With GGA-PBEsol, we obtain for the band of the symmetric N-H stretch of NH2 bonded to N and Ru (one mode per cell) at the reacting site after the step O-Ru(EtCp)* + N2H4 → O-Ru(NHNH2)* + EtCpH (earlier: Ru(EtCp)(dmpd) binds at O-H and loses dmpd as Hdmpd; dmpd = 2,4-dimethylpentadienyl) on α-cristobalite SiO2(101) surface with 4.9 single silanol groups per nm² (1.6 nm² cell) (remark: not checked against measurements; the product may have lower forms) an infrared intensity I_⊥ (per cell, field perpendicular to the surface plane) of 1.9 km/mol.